Simulation summary

IrRhZnAl [F-43m]
functional: DFT-LDA
atomic volume: 13.0 Å³ per atom

AlIn2GaO6 [P-6m2], lattice fixed to that of ScIn2GaO6
functional: HSE06 hybrid DFT
calculated bandgap energy: 2.88 eV

Y2ScAg3 [P4/mmm]
functional: DFT (PBEsol)
remark: without LO-TO splitting
ω_max(Γ): 195 cm^-1

Ga4Al2As5Sb [P3m1]
functional: r2SCAN meta-GGA
harmonic mean of the directional hole effective masses: 0.234 m0

NaRuF6 [R-3]
functional: HSE06 hybrid DFT
remark: doubtful: it relaxed to a cell whose proportions differ from the given one's by over 8%
largest single-site spin moment (m_max): 1.896 μ_B

BaHSI [P63mc]
functional: r2SCAN meta-GGA
conduction-band effective mass: 0.76 m0

Ti3N4 [R-3m]
functional: r2SCAN0
calculated bandgap energy: 1.48 eV
observed: Ti3N4 (phase not stated): optical gap = 0.93 eV

MgRh2NiC [P4/mmm]
functional: HSE06 hybrid DFT
remark: without LO-TO splitting
ω_max(Γ): 482 cm^-1